First-principles data

With DFT-r2SCAN, we obtain for Nd3CuSiS7 (#173) a mean Bader basin volume (Nd) of 18.8 Å³, a mean Bader basin volume (Cu) of 13.0 Å³, a mean Bader basin volume (Si) of 5.4 Å³ and a mean Bader basin volume (S) of 26.5 Å³. With r2SCAN+rVV10, we obtain for AuSnBi2 (#129) a mean Bader basin volume (Au) of 26.1 Å³, a mean Bader basin volume (Sn) of 22.8 Å³ and a mean Bader basin volume (Bi) of 32.6 Å³. Calculations on Ba3Rh2In (#14) with DFT-r2SCAN yield a mean Bader basin volume (Ba) of 32.0 Å³, a mean Bader basin volume (Rh) of 34.6 Å³ and a mean Bader basin volume (In) of 33.9 Å³. With DFT-r2SCAN, we obtain for MnCoSn (#59) a mean Bader basin volume (Mn) of 12.3 Å³, a mean Bader basin volume (Co) of 14.1 Å³ and a mean Bader basin volume (Sn) of 20.1 Å³. With r2SCAN+rVV10, we obtain for K2Na2HgAs2 (R-3m) a mean Bader basin volume (K) of 24.5 Å³, a mean Bader basin volume (Na) of 12.8 Å³, a mean Bader basin volume (Hg) of 48.0 Å³ and a mean Bader basin volume (As) of 52.4 Å³. With DFT-r2SCAN, we obtain for Mg3AuGa (#12) a mean Bader basin volume (Mg) of 7.3 Å³, a mean Bader basin volume (Au) of 39.9 Å³ and a mean Bader basin volume (Ga) of 36.6 Å³. Calculations on Sr2InIrO6 (#14) with DFT-r2SCAN yield a mean Bader basin volume (Sr) of 15.9 Å³, a mean Bader basin volume (In) of 11.1 Å³, a mean Bader basin volume (Ir) of 11.2 Å³ and a mean Bader basin volume (O) of 12.9 Å³. With DFT-r2SCAN, we obtain for Sc3TaNb2C6 (#12) a mean Bader basin volume (Sc) of 9.0 Å³, a mean Bader basin volume (Ta) of 10.9 Å³, a mean Bader basin volume (Nb) of 10.9 Å³ and a mean Bader basin volume (C) of 13.6 Å³. Calculations on Hf4CS5 (#12) with DFT-r2SCAN yield a mean Bader basin volume (Hf) of 12.2 Å³, a mean Bader basin volume (C) of 15.7 Å³ and a mean Bader basin volume (S) of 24.7 Å³. Calculations on K4YNp3Se8 (#166) with r2SCAN+rVV10 yield a mean Bader basin volume (K) of 21.4 Å³, a mean Bader basin volume (Y) of 15.6 Å³, a mean Bader basin volume (Np) of 22.3 Å³ and a mean Bader basin volume (Se) of 38.8 Å³. With DFT-r2SCAN, we obtain for VNi2Pt5 (Pbam) a mean Bader basin volume (V) of 8.8 Å³, a mean Bader basin volume (Ni) of 10.2 Å³ and a mean Bader basin volume (Pt) of 16.4 Å³. Calculations on Na2AsS3 (#12) with DFT-r2SCAN yield a mean Bader basin volume (Na) of 9.7 Å³, a mean Bader basin volume (As) of 15.4 Å³ and a mean Bader basin volume (S) of 35.8 Å³. Calculations on Ti3BiH (Pm-3m) with DFT-r2SCAN yield a mean Bader basin volume (Ti) of 13.0 Å³, a mean Bader basin volume (Bi) of 29.6 Å³ and a mean Bader basin volume (H) of 6.1 Å³. Calculations on Na2CaGeCl6 (#146) with r2SCAN+rVV10 yield a mean Bader basin volume (Na) of 9.2 Å³, a mean Bader basin volume (Ca) of 13.2 Å³, a mean Bader basin volume (Ge) of 16.6 Å³ and a mean Bader basin volume (Cl) of 33.5 Å³. Calculations on Y5Pd2Al4 (#55) with DFT-r2SCAN yield a mean Bader basin volume (Y) of 16.8 Å³, a mean Bader basin volume (Pd) of 27.0 Å³ and a mean Bader basin volume (Al) of 27.4 Å³. With DFT-r2SCAN, we obtain for Ti3Au2Zn4 (#12) a mean Bader basin volume (Ti) of 11.4 Å³, a mean Bader basin volume (Au) of 23.4 Å³ and a mean Bader basin volume (Zn) of 15.1 Å³. With r2SCAN+rVV10, we obtain for C16H8F4I2N4 (#2) a mean Bader basin volume (C) of 9.8 Å³, a mean Bader basin volume (H) of 6.4 Å³, a mean Bader basin volume (N) of 14.3 Å³, a mean Bader basin volume (I) of 41.2 Å³ and a mean Bader basin volume (F) of 14.7 Å³. With DFT-r2SCAN, we obtain for MoRu4Ga3 (I4/mmm) a mean Bader basin volume (Mo) of 12.7 Å³, a mean Bader basin volume (Ru) of 16.1 Å³ and a mean Bader basin volume (Ga) of 11.0 Å³. Calculations on SrPd3Al5 (Cmcm) with DFT-r2SCAN yield a mean Bader basin volume (Sr) of 20.1 Å³, a mean Bader basin volume (Pd) of 32.8 Å³ and a mean Bader basin volume (Al) of 10.2 Å³. With DFT-r2SCAN, we obtain for Hf4Fe3Cu (#123) a mean Bader basin volume (Hf) of 14.3 Å³, a mean Bader basin volume (Fe) of 17.3 Å³ and a mean Bader basin volume (Cu) of 17.8 Å³. With r2SCAN+rVV10, we obtain for Rb3SnBiSb2 (#8) a mean Bader basin volume (Rb) of 32.6 Å³, a mean Bader basin volume (Sn) of 39.6 Å³, a mean Bader basin volume (Bi) of 56.2 Å³ and a mean Bader basin volume (Sb) of 47.5 Å³. With DFT-r2SCAN, we obtain for NaTi2SbO6 (#99) a mean Bader basin volume (Na) of 9.0 Å³, a mean Bader basin volume (Ti) of 7.4 Å³, a mean Bader basin volume (Sb) of 17.3 Å³ and a mean Bader basin volume (O) of 14.4 Å³. Calculations on Y2RhPtAl4 (#38) with DFT-r2SCAN yield a mean Bader basin volume (Y) of 15.9 Å³, a mean Bader basin volume (Rh) of 33.5 Å³, a mean Bader basin volume (Pt) of 35.9 Å³ and a mean Bader basin volume (Al) of 12.7 Å³. Calculations on RbKPt2O4 (#38) with DFT-r2SCAN yield a mean Bader basin volume (Rb) of 26.3 Å³, a mean Bader basin volume (K) of 21.3 Å³, a mean Bader basin volume (Pt) of 24.2 Å³ and a mean Bader basin volume (O) of 15.7 Å³. With DFT-r2SCAN, we obtain for Au7Sn3 (#12) a mean Bader basin volume (Au) of 21.1 Å³ and a mean Bader basin volume (Sn) of 18.9 Å³. With DFT-r2SCAN, we obtain for CaAg2F8 (#97) a mean Bader basin volume (Ag) of 13.8 Å³, a mean Bader basin volume (Ca) of 11.4 Å³ and a mean Bader basin volume (F) of 14.6 Å³. With r2SCAN+U, we obtain for K4Ac3PuO8 (#166) a mean Bader basin volume (K) of 20.4 Å³, a mean Bader basin volume (Ac) of 22.6 Å³, a mean Bader basin volume (Pu) of 19.7 Å³ and a mean Bader basin volume (O) of 17.8 Å³. Calculations on VFeCo2 (#123) with DFT-r2SCAN yield a mean Bader basin volume (V) of 9.4 Å³, a mean Bader basin volume (Fe) of 11.4 Å³ and a mean Bader basin volume (Co) of 12.1 Å³. Calculations on La4FeGa3O12 (#2) with r2SCAN+U yield a mean Bader basin volume (La) of 17.3 Å³, a mean Bader basin volume (Fe) of 7.2 Å³, a mean Bader basin volume (Ga) of 6.7 Å³ and a mean Bader basin volume (O) of 11.8 Å³. Calculations on Sr2Fe2F10·H2O (#64) with r2SCAN+U yield a mean Bader basin volume (Sr) of 16.3 Å³, a mean Bader basin volume (Fe) of 7.3 Å³, a mean Bader basin volume (O) of 15.9 Å³, a mean Bader basin volume (H) of 1.4 Å³ and a mean Bader basin volume (F) of 14.3 Å³. With r2SCAN+rVV10, we obtain for LaCuSb2 (#129) a mean Bader basin volume (La) of 22.6 Å³, a mean Bader basin volume (Cu) of 15.1 Å³ and a mean Bader basin volume (Sb) of 30.7 Å³. Calculations on LiZnP3O9 (P212121) with DFT-r2SCAN yield a mean Bader basin volume (Li) of 3.0 Å³, a mean Bader basin volume (Zn) of 8.6 Å³, a mean Bader basin volume (P) of 2.8 Å³ and a mean Bader basin volume (O) of 14.8 Å³.